CrAl4 [I4/m], spins ferromagnetic; LDA; DOS within ~0.4 eV of E_F: 0.574 states/eV per atom; spin polarization ratio near the Fermi energy: -3.33 %; largest atomic spin magnetic moment: 0.212 μ_B
SnRh2Ba [R-3m]; LDA+SOC; DOS within ~0.2 eV of E_F: 0.694 states/eV per atom; Fermi velocity averaged over the Fermi surface: 4.326 10⁵ m/s
CaK2Se2 [P-3m1], +1.6% biaxial strain in the (10-10) plane, other dimensions held; PBEsol; E_strained − E_unstrained: 1.584 meV atom⁻¹; average in-plane normal stress (+ tensile, − compressive): 0.757 GPa
InS [Pnnm], +1% uniaxial strain along [001]; PBEsol+D3(BJ); hole eff. mass (directional harmonic avg.): 0.662 m₀